Compound & Space group & System & Method & Remark & Result \\
\hline
diamond cubic Si(001) slab & - & H-terminated 16.3 Å slab & DFT (PBE) & - & ionisation energy 4.87 eV \\
Ru & Fm-3m & (110) surface, 8.0 Å film & optB86b-vdW & doubtful: it includes the strain energy of another functional's geometry & surface energy σ 3.29 J m-2 \\
AlAs & - & (110) slab, roughly 8 Å in thickness, outermost As sites occupied by N & BLYP & - & work function Φ 4.60 eV \\
L11 NiCu(11-20) slab & - & film thickness 7.5 Å & DFT (PBEsol) & doubtful: it includes the strain energy of another functional's geometry & surface energy σ 2.38 J m-2 \\